Q: What does GGA-PBEsol give for gold at the palladium position in platinum palladium silicide Pt$_{3}$PdSi$_{2}$ (C222) (substitution level 1/4) (remark: doubtful: it includes the strain energy of another functional's geometry)?
A: The ΔE$_{sub}$ is 1.31 eV.

Q: What does SCAN give for P substituting for C (4-fold site) in InAl3C3 (P-6m2) (1 in 12) (remark: doubtful: it includes the strain energy of another functional's geometry)?
A: The ΔE$_{sub}$ is -1.57 eV.

Q: What does PET-OMAD-S (machine-learned potential) give for zirconium at the niobium position in hafnium niobium carbide HfNbC$_{2}$ (R$\bar{3}$m) (substitution level 1/7)?
A: The ΔE$_{sub}$ is -0.57 eV.

Task: estimate the MACE-MPA-0+D3(BJ) (machine-learned potential) result for C substituting for N (site 4 of 4) in GeSi2N4 (Cc) (1 in 16).
Answer: ΔE$_{sub}$ 2.52 eV